Simulation summary

Formula  Space group  Theory  Remark  Total magnetic moment per atom [μB per atom]
NiPd₃O₄  Pnnm, no. 58  r²SCAN+U  -  0.00
HgIn₂Te₄  P2₁2₁2₁, no. 19  r²SCAN+rVV10  -  0.00
CaAlSiH  P3m1  DFT (r2SCAN)  -  0.00
ReOs₃B₄  P6̄m2, no. 187  DFT (r2SCAN)  -  0.00
YScTe₂Se₂  P1̄, no. 2  DFT (r2SCAN)  -  0.00
Ac₃GeSe₂  Immm, no. 71  r²SCAN+rVV10  -  0.00
Lu₂ZrS₅  Pnma, no. 62  r²SCAN+rVV10  -  0.00
Li₂Ti₃O₆  Fddd, no. 70  DFT (r2SCAN)  the magnetic order is undecided  0.16
V₆FeSi  Pm3̄, no. 200  DFT (r2SCAN)  -  0.00
SrCd₂Sb₂  Pnma, no. 62  r²SCAN+rVV10  -  0.00
nickel germanide (NiGe)  P6₃/mmc, no. 194  DFT (r2SCAN)  -  0.00
Cs₅V₂Se₆  P1, no. 1  DFT (r2SCAN)  the magnetic order is undecided  0.00
BaPd₃Hf₄O₁₂  Im3̄, no. 204  r²SCAN+rVV10  -  0.00
LiSi2N3  Cmc21  DFT (r2SCAN)  -  0.00
DyNi3Al9  R32  DFT (r2SCAN)  4f moments left out  0.00
YIrH6  P3221  DFT (r2SCAN)  -  0.00
K₂In₂BiSb  P4/nmm, no. 129  DFT-PBEsol  -  0.00
B₆TeO₁₂  P6, no. 168  hybrid DFT (HSE06)  -  0.00
Si₂As₂O₇  P3, no. 143  DFT (r2SCAN)  -  0.00
CsNiO₂  P6/mmm, no. 191  r²SCAN+U  -  0.00
CaMnNI  Pmmn, no. 59  DFT (r2SCAN)  -  0.00
Pt₂ThSe₄  Cc, no. 9  r²SCAN+rVV10  -  0.00
Ba₂CuO₃  C2/m, no. 12  r²SCAN+U  -  0.00
ZnAlON  I212121  r²SCANh  -  0.00
Nb2CuZn3  P63/mmc  DFT (r2SCAN)  the magnetic order is undecided  0.04
phosphorus oxynitride (PON)  I2₁2₁2₁, no. 24  DFT (r2SCAN)  -  0.00
LiLuO2  P3m1  DFT (r2SCAN)  -  0.00
Sc₄NbP₅  I4/mmm, no. 139  DFT (r2SCAN)  -  0.00
Ba₂SrAu₂Al₂O₅  I2₁2₁2₁, no. 24  DFT (r2SCAN)  -  0.00
Re₆RuPt  P6̄m2, no. 187  DFT (r2SCAN)  -  0.00
VB3  C2/m  DFT (r2SCAN)  -  0.00
Mg₂AlC  R3̄m, no. 166  DFT (r2SCAN)  -  0.00